## monoclinic PtBa3O4 (space group C2/m, monoclinic)
HSEsol results
volume: 18 Å³ per atom

## rhombohedral In4Ba3O9 (space group R32, rhombohedral)
r2SCAN, without spin-orbit coupling, over all directions results
mean electron mass: 0.28 electron masses

## Hf5O9S (space group Pca21)
r2SCAN meta-GGA results
volume: 12 Å³ per atom

## orthorhombic BiSn2Sr (1 1 1) (space group Cmcm, orthorhombic)
r2SCAN+rVV10 results
surface energy: 0.6 J/m²

## wurtzite indium(III) arsenide (space group P6_3mc, hexagonal)
r2SCAN meta-GGA results
bulk modulus: 57 GPa
measured: InAs (F-43m): bulk modulus = 58 GPa (300 K)

## rhombohedral Au2Hf3C2 (space group R-3m, rhombohedral)
r2SCAN meta-GGA results
theoretical band gap: 0.0 eV

## tetragonal VZrSi (1 1 1) (space group P4/nmm, tetragonal)
DFT (PBEsol) results
surface energy: 2.4 J/m²

## tetragonal Ga2Co (space group P4/mmm, tetragonal)
r2SCAN, from the Fermi surface results
mean plasma frequency: 5.90 eV